Simulation summary

Y2Pt4Ge3Si in P-4m2, neutral Ge interstitial, 30-atom cell | PBEsol | density of states within about 0.4 eV of the Fermi level 0.335 states/eV per atom
AgAu7In6Sn2 in Pmm2, neutral vacant Au site (site 2 of 5), calculated in a cell of 32 atoms | HISS | density of states within about 0.4 eV of the Fermi level 0.275 states/eV per atom
InPd4Sc2Zn in R-3m, Sn-for-In substitution, 1 out of 4 | r²SCAN+SOC | density of states within about 0.4 eV of the Fermi level 0.486 states/eV per atom
BaPdAgSn2 in Cmme, Au substituting for Pd, 1 in 6 | PBEsol | density of states within about 0.4 eV of the Fermi level 0.494 states/eV per atom
AgMg2Ni in Fm-3m | LDA | density of states within about 0.4 eV of the Fermi level 0.400 states/eV per atom
titanium monoboride in Pnma | HSE06 | density of states within about 0.4 eV of the Fermi level 0.355 states/eV per atom
Sc3Te4 in Pbam, neutral Sc vacancy (site 2 of 2), 28-atom cell | MS0 | density of states within about 0.4 eV of the Fermi level 0.146 states/eV per atom
AuNbRh in I4mm | OFR2 | density of states within about 0.4 eV of the Fermi level 0.603 states/eV per atom
CGa4N3Zr8 in P-3m1, neutral vacant Zr site (site 3 of 4), calculated in a cell of 48 atoms | r²SCAN | density of states within about 0.4 eV of the Fermi level 0.350 states/eV per atom
ordered Mg0.5Zn0.5TiPd2 in R-3m, neutral vacant Pd site (8-fold site), calculated in a cell of 32 atoms | HISS | density of states within about 0.4 eV of the Fermi level 0.556 states/eV per atom
Pt5Rh3 in C2, neutral vacant Pt site (next to 6 Pt and 6 Rh), calculated in a cell of 32 atoms | PBEsol | density of states within about 0.4 eV of the Fermi level 1.521 states/eV per atom
ordered Ta0.8125Nb0.1875 in Amm2, neutral vacant Ta site (site 3 of 7), calculated in a cell of 32 atoms | MS0 (remark: doubtful) | density of states within about 0.4 eV of the Fermi level 1.200 states/eV per atom
C5Si2TiW2 in R3m, Ge-for-Si substitution (site 2 of 2), 1 out of 8 | HSE06 (remark: doubtful: the cell isn't fully relaxed) | density of states within about 0.4 eV of the Fermi level 0.273 states/eV per atom
AgBrCl, 2D form | r²SCAN+SOC | density of states within about 0.4 eV of the Fermi level 0.770 states/eV per atom
Ni3Sn in P6_3/mmc, Li-for-Sn substitution, 1 out of 6 | LDA | density of states within about 0.4 eV of the Fermi level 1.108 states/eV per atom
pyrite-type ruthenium dioxide, Au-for-Ru substitution, 1 out of 16 | HSE06 | density of states within about 0.4 eV of the Fermi level 0.249 states/eV per atom